Simulation summary

## K4SnP2 (R-3m)
revTPSS results
density of states within about 0.2 eV of the Fermi energy: 0.808 states/eV per atom

## Ti2HfCN2 (P3m1)
PET-OMAD-S (machine-learned potential) results
heat of formation: -1.6 eV/atom

## RhIrNiAl (R3m)
SevenNet-l3i5 (machine-learned potential) results
heat of formation: -0.3 eV/atom

## ordered Sc0.5Al0.5N (C2/m)
DFT-PBEsol results
calculated lowest direct band-gap energy E_dir: 1.136 eV

## ordered Al0.5Ga0.5N (P3m1), uniaxial strain ∥ [1-100]: -1%
TASK results
average electron effective mass: 0.25 m_e

## YVS6, 2D form
DFT-PBEsol results
remark: not the ground state; doubtful
lattice parameter a: 3.362 angstrom
lattice parameter b: 5.013 angstrom
mean NN distance: 2.276 angstrom
thickness t measured between outermost atomic centres: 6.334 angstrom
d_min(V–first shell): 2.391 angstrom
largest V–ligand distance in the first coordination shell: 2.624 angstrom

## MnFeCo3Ni3 (R-3m), +1.6% biaxial strain parallel to (0001)
DFT-PBE results
net magnetization: 1.4 μB/atom

## ordered SnS0.5Se1.5 (P3m1), at 6 gigapascals
PBE+D3(BJ) results
volume change: -11.36 %

## YInN2 (P3m1)
DFT (LDA) results
remark: doubtful
static k value: 14

## YAl3O6 (C2/m)
DFT-PBE results
volume: 12 Å^3/atom

## ZnSiN2 (zinc silicon nitride) (P-6m2)
MACE-MPA-0 (machine-learned potential) results
remark: without LO-TO splitting
ω_max(Γ): 622 cm-1

## ordered SnPtS3.5Se0.5 (P3m1), -0.75% biaxial strain parallel to (0001)
PET-OMAD-S+D3(BJ) (machine-learned potential) results
remark: doubtful: it relaxed to a cell whose proportions differ from the given one's by over 8%
volume: 19 Å^3/atom

## InBN2 (P-6m2)
PET-MAD-S 1.6 (machine-learned potential) results
remark: doubtful: it includes the strain energy of another functional's geometry
heat of formation: 1.1 eV/atom

## Y2ZrSiO7 (Cm)
DFT-r2SCAN results
remark: doubtful
orientationally averaged effective hole mass (harmonic average): 5.313 m_e

## Si2GeN4 (P21/m), -1% uniaxial strain along [010]
PET-OMAD-S+D3(BJ) (machine-learned potential) results
strain-induced change in total energy: 1.459 meV/atom
uniaxial tensile stress (negative in compression): -4.320 GPa

## ordered Cd1.5Mg0.5CoO3 (P31m)
PET-OMat-S (machine-learned potential) results
remark: not the ground state
lowest optical phonon frequency at Γ (imaginary shown as negative): 75.33 cm-1

## alpha-LiH2N (I-4), -4.5% biaxial strain in the (110) plane, other dimensions held
DFT-PBEsol results
strain-induced change in total energy: 7.702 meV/atom
mean in-plane stress (negative in compression): -3.962 GPa

## calcite-type chromium(III) borate
DFT (LDA) results
calculated lowest direct band-gap energy E_dir: 1.252 eV

## LaSc2S4Br (P4/mmm), sheared by +1.5% between the [001] and [100] axes
DFT-PBEsol results
orientationally averaged effective hole mass (harmonic average): 0.612 m_e
strain-induced change in total energy: 0.135 meV/atom
stress in shear: 0.101 GPa

## Ti3Bi (P63/mmc)
AM05 results
density of states within about 0.2 eV of the Fermi energy: 1.592 states/eV per atom

## Sn6S5Se (P-3m1)
DFT-PBEsol results
elastic stiffness coefficient c44: 52.09 GPa
VRH Poisson's ratio: 0.271
longitudinal acoustic velocity (polycrystalline average): 4.372 km/s
aggregate shear-wave velocity VS: 2.451 km/s
Debye temperature ΘD from the average sound velocity: 281.4 K

## B2 NiGa (Pm-3m)
DFT-PBE results
ρ_calc: 8.582 g/cm^3
mean NN distance: 2.527 angstrom
lattice parameter a: 2.918 angstrom
average distance from the Ga site to its 8 nearest neighbors: 2.527 angstrom
observed: a = 2.879 Å (β, CsCl type)

## RbLiF2 (C2/c), +1.6% uniaxial strain along [100]
DFT-PBEsol results
remark: doubtful
orientationally averaged effective hole mass (harmonic average): 5.919 m_e

## GaAl5N6 (P31m)
DFT-PBE results
orientationally averaged effective hole mass (harmonic average): 0.690 m_e
G_VRH: 118.4 GPa
VRH-averaged elastic modulus E: 294.3 GPa
elastic stiffness coefficient c11: 365.9 GPa
elastic stiffness coefficient c12: 124.6 GPa